DFT results

At the r²SCAN level, AgNi2Sn (space group #225) (fixed Ni2MnSn cell) shows a magnetic moment of 0.0 μB per atom.
At the PBE+D3(BJ) level, HgMg2Te3 (space group #156) shows a hole mass (harmonic mean over directions) of 0.179 m_e.
At the RPBE level, Ag3Br2Cl (space group #164) shows a lowest optical phonon at the zone centre (negative if imaginary) of 17.62 cm⁻¹.
At the PBEsol level, C2CrTi (space group #123) (fixed TiNbC2 cell) shows a density of states within about 0.2 eV of the Fermi level of 0.681 states/eV per atom, a mean Fermi velocity of 2.406 10⁵ m/s, a spin polarisation near the Fermi level of 62.32 % and a largest spin moment on one atom of 1.574 μB.
According to PBE0@PBE, Mg2N4SiSn (space group #5) (+1.2% biaxial strain parallel to (001)) has a theoretical smallest direct gap of 4.071 eV.
At the MACE-MPA-0 (machine-learned potential) level, O10Sn3Ti2 (space group #65) shows a volume of 12 Å³ per atom.
At the SevenNet-0 (machine-learned potential) level, ScGaO3 (space group C2/m) shows a lowest optical phonon at the zone centre (negative if imaginary) of 88.55 cm⁻¹.
At the PBE0@PBE level, Al3GaIn2N6 (space group #8) (+1.6% strain along the [010] axis, no transverse cell relaxation) shows a theoretical smallest direct gap of 3.148 eV.
At the SCAN level, PdPt2Ti (space group #99) (fixed TiCo2Pd cell) shows a mean Fermi velocity of 4.365 10⁵ m/s and a spin polarisation near the Fermi level of 17.08 %.
As measured, MgH2 (P42/mnm) has a bulk modulus of 45 GPa (TiO2 type). At the PBE+D4 level, alpha-MgH2 (space group P42/mnm) shows a bulk modulus of 47 GPa.
According to PBE0, InN4ScY2 (space group #139) has a theoretical smallest direct gap of 2.059 eV.
At the PBE level, AlBN2 (space group #115) (+2% (100) biaxial strain, out-of-plane dimension fixed) shows a lowest optical phonon at the zone centre (negative if imaginary) of 413.2 cm⁻¹, a mean electronic relative permittivity of 4.910 and a long-wavelength refractive index (mean over directions) of 2.216.
At the r²SCAN level, GaGe2V (space group #160) (remark: doubtful: it includes the strain energy of another functional's geometry) shows a formation energy of 0.3 eV per atom.
According to PBE, CGe2Sn3 (space group #156) (remark: without LO-TO splitting) has a highest zone-center phonon of 506 cm⁻¹.
At the PET-OMAD-S+D3(BJ) (machine-learned potential) level, Cl3Cs2I3Pb2 (space group #25) (remark: without LO-TO splitting) shows a highest zone-center phonon of 213 cm⁻¹.
At the HSE06@PBE level, Ca2SrP2O8 (space group R-3m) shows a theoretical band gap of 7.5 eV.
According to LAK, In3Sn2 (space group Fmmm) (remark: doubtful: it includes the strain energy of another functional's geometry) has a formation energy of 0.2 eV per atom.
At the revPBE level, CGaGeV (space group #156) shows a magnetic moment of 0.2 μB per atom.
According to SevenNet-l3i5 (machine-learned potential), Ga3O6Sc (space group #146) has an elastic constant C44 of 64.80 GPa, a Poisson's ratio (Hill average) of 0.323, a longitudinal speed of sound in a polycrystal of 7.130 km/s, a transverse speed of sound in a polycrystal of 3.647 km/s and an elastic Debye temperature of 554.9 K.
Experimentally, Al (Fm-3m) has a = 4.049 Å (fcc) and a density of 2.6989 g/cm³ (face-centered cubic). At the PBE level, Al (space group Fm-3m) shows a lattice constant a of 4.040 Å, a density of 2.717 g/cm³ and a mean distance to the nearest neighbour of 2.857 Å.
According to PBEsol, AgMnPtSn (space group #216) (fixed MnPtAgGe cell) has a mean distance to the nearest neighbour of 2.710 Å and a mean distance from the Sn site to its 8 nearest neighbours of 2.710 Å.
According to r2SCAN+D4, CaCl4Mg (space group #12) (uniaxial [010] strain of +1%) has a theoretical band gap of 5.7 eV.
As measured, AsFe (westerveldite, Pnma) has a formation enthalpy of -43.51 kJ/mol, or -0.2255 eV/atom (298.15 K). According to PET-OMat-S (machine-learned potential), AsFe (space group #225) (remark: not the ground state) has a formation energy of 0.2 eV per atom.
According to rev-vdW-DF2, FeNbO6Sn2 (space group #25) (uniaxial [010] strain of -0.8%) (remark: doubtful: the gap is so narrow that the bands may be crossed or inverted) has a theoretical band gap of 0.1 eV.